As measured, Fe (δ, Im-3m) has a mean surface energy of 2.22 J/m² (high temperature, near melting point). Within DFT-LDA, an elemental iron(111) slab [No. 225] (9.8 Å film) (remark: doubtful) is found to have a specific surface energy of 3.53 J/m2. Within DFT-LDA, a Hf2TiCN2(010) slab [No. 44] (6.8 Å film) (remark: doubtful: it includes the strain energy of another functional's geometry) is found to have a specific surface energy of 1.99 J/m2. a Ru3RhCo2Al6(100) slab [No. 10] (6.2 Å film) was studied in DFT (r2SCAN) (remark: doubtful: it includes the strain energy of another functional's geometry), where its specific surface energy equals 2.53 J/m2. Within PBE+D3, an AgO4I(100) slab [No. 121] (13.0 Å film) (remark: doubtful: it includes the strain energy of another functional's geometry) is found to have a specific surface energy of 0.39 J/m2. Within DFT (PBEsol), a rocksalt magnesium telluride(110) slab (4.2 Å film) is found to have a specific surface energy of 0.40 J/m2. The (11-20) surface of HfNbCN [R3m] (9.5 Å film) was studied in DFT (PBEsol), where its specific surface energy equals 3.08 J/m2. Within DFT (PBE), the (010) surface of Ta2NbC3 [Immm] (4.4 Å film) (remark: doubtful: it includes the strain energy of another functional's geometry) is found to have a specific surface energy of 1.69 J/m2. Within revPBE, a Sb4SeTe5(010) slab [No. 12] (8.5 Å film) (remark: doubtful: it includes the strain energy of another functional's geometry) is found to have a specific surface energy of 0.24 J/m2. Within DFT (PBEsol), the (100) surface plane of nadorite (PbSbO2Cl) (5.7 Å film) (remark: doubtful: it includes the strain energy of another functional's geometry) is found to have a specific surface energy of 0.59 J/m2. Within DFT (PBE), the (010) surface of Zn4S3Se [Cm] (7.8 Å film) is found to have a specific surface energy of 0.37 J/m2. Within DFT (PBE), an InGaPAs(100) slab [No. 31] (8.3 Å film) is found to have a specific surface energy of 0.55 J/m2. a ScZnInO4(11-20) slab [No. 160] (8.5 Å film) was studied in DFT (PBE) (remark: doubtful: it includes the strain energy of another functional's geometry), where its specific surface energy equals 1.15 J/m2. Within DFT (r2SCAN), a Ta3WMo2(010) slab [No. 38] (9.6 Å film) is found to have a specific surface energy of 3.53 J/m2. Within DFT (r2SCAN), the (11-20) surface of Ge5Si2C [P3m1] (5.6 Å film) (remark: doubtful: it includes the strain energy of another functional's geometry) is found to have a specific surface energy of 0.68 J/m2. Within DFT (PBEsol), a ScAuGe(10-10) slab [No. 186] (7.5 Å film) is found to have a specific surface energy of 1.65 J/m2. Within DFT (PBEsol), the (110) surface of pyrite-type ZnSe2 [Pa-3] (4.4 Å film) is found to have a specific surface energy of 0.35 J/m2. Within DFT (PBE), a cubic indium(III) nitride(110) slab (5.3 Å film) (remark: doubtful: it includes the strain energy of another functional's geometry) is found to have a specific surface energy of 1.35 J/m2. The (11-20) surface of theta-TaN [P-6m2] (4.4 Å film) was studied in DFT (PBEsol), where its specific surface energy equals 3.52 J/m2. Within DFT (PBEsol), the (11-20) surface of HgZnSeTe [P3m1] (8.6 Å film) is found to have a specific surface energy of 0.21 J/m2. Within DFT (PBEsol), a rocksalt zinc(II) oxide(001) slab (4.3 Å film) is found to have a specific surface energy of 0.75 J/m2. Within rVV10, a FeB-type hafnium monosilicide(100) slab [No. 62] (3.5 Å film) (remark: doubtful: it includes the strain energy of another functional's geometry) is found to have a specific surface energy of 2.45 J/m2. In the lab, Co (Fm-3m) shows a mean surface energy of 2.282 J/m² (high temperature, near melting point). Within EAM (force field), a β-cobalt metal(110) slab (3.7 Å film) is found to have a specific surface energy of 2.32 J/m2. Within AM05, the (100) surface of In2GaAs3 [Imm2] (6.3 Å film) (remark: doubtful: it includes the strain energy of another functional's geometry) is found to have a specific surface energy of 0.56 J/m2. an AuCuSn8(100) slab [No. 21] (13.3 Å film) was studied in MACE-MPA-0 (machine-learned potential), where its specific surface energy equals 0.42 J/m2. a MoCoSi(110) slab [No. 216] (7.8 Å film) was studied in DFT (PBE), where its specific surface energy equals 1.84 J/m2. Within DFT (PBE), an In4AlN2Sb3(11-20) slab [No. 160] (4.1 Å film) is found to have a specific surface energy of 0.13 J/m2. Within PET-MAD-S 1.6+D3(BJ) (machine-learned potential), a NaLi2Sc3N3Cl3(010) slab [No. 8] (15.0 Å film) is found to have a specific surface energy of 1.35 J/m2. Within DFT (PBE), a Sc2InN3(100) slab [No. 12] (14.4 Å film) (remark: doubtful: it includes the strain energy of another functional's geometry) is found to have a specific surface energy of 1.91 J/m2. When Sn (I41/amd) is measured, the mean surface energy is 0.673 J/m² (at melting point, in vacuum, zero creep). Within DFT-LDA, a bct elemental tin(110) slab [No. 139] (20.1 Å film) (remark: doubtful) is found to have a specific surface energy of 0.53 J/m2. Within PET-OMat-S (machine-learned potential), the (11-20) surface of ZrWC2 [P-6m2] (4.6 Å film) is found to have a specific surface energy of 2.94 J/m2. Within DFT (PBE), a TaNbAsP(100) slab [No. 44] (5.0 Å film) (remark: doubtful: it includes the strain energy of another functional's geometry) is found to have a specific surface energy of 2.40 J/m2. Within WC, a TiNbRu4Al2(10-10) slab [No. 166] (5.0 Å film) (remark: doubtful: it includes the strain energy of another functional's geometry) is found to have a specific surface energy of 3.11 J/m2.